compound  symmetry  case  functional  OH adsorption energy (HSE06) [eV]
(100)-oriented NiHfW₃O₁₂ surface  P2₁3, #198  -  the study of adsorption in HSE06 (starting from r²SCAN's structures)  1.30
Tl3VO4  P63  (10-10) surface, slab: large  the study of adsorption in HSE06 (starting from r²SCAN's structures)  1.95
(311̄)-oriented Mg₃Os₂O₈ surface  C2/m, #12  slab: large  the study of adsorption in HSE06 (starting from r²SCAN's structures)  0.42
(001)-oriented niobium(V) oxide surface  Pmmn, #59  slab: large  the study of adsorption in HSE06 (starting from r²SCAN's structures)  2.32
AlTaO4  I41md  (110) surface, slab: large  the study of adsorption in HSE06 (starting from r²SCAN's structures)  1.56
(100)-oriented Nd₂GeO₅ surface  P2₁/c, #14  -  the study of adsorption in HSE06 (starting from r²SCAN's structures)  1.98
(100)-oriented AlCrTi₂Ta₂O₁₂ surface  Cmmm, #65  slab: large  the study of adsorption in HSE06 (starting from r²SCAN's structures)  1.19
(100)-oriented lithium ditellurite surface  P2₁/c, #14  slab: large  the study of adsorption in HSE06 (starting from r²SCAN's structures)  2.09
(11̄0)-oriented MnGaO₃ surface  P1̄, #2  -  the study of adsorption in HSE06 (starting from r²SCAN's structures)  1.15
(0001)-oriented BaNi₃O₇ surface  R3̄, #148  slab: large  the study of adsorption in HSE06 (starting from r²SCAN's structures)  2.60
(110)-oriented clinopyroxene NaInGe₂O₆ surface  -  slab: large  the study of adsorption in HSE06 (starting from r²SCAN's structures)  2.08
(0001)-oriented BiTa₇O₁₉ surface  P6̄c2, #188  -  the study of adsorption in HSE06 (starting from r²SCAN's structures)  0.88